First-principles data

Calculations on Au<sub>2</sub>Cu<sub>4</sub>Sn<sub>5</sub>Bi (space group #156) with DFT (r2SCAN) yield a lattice constant a of 4.259 Å and a lattice constant c of 15.63 Å.
With DFT-PBEsol, we obtain for a (001)-oriented surface of NiBi<sub>2</sub>O<sub>6</sub> (space group #136) (t<sub>film</sub> = 14.7 Å) a surface energy of 1.05 J/m2.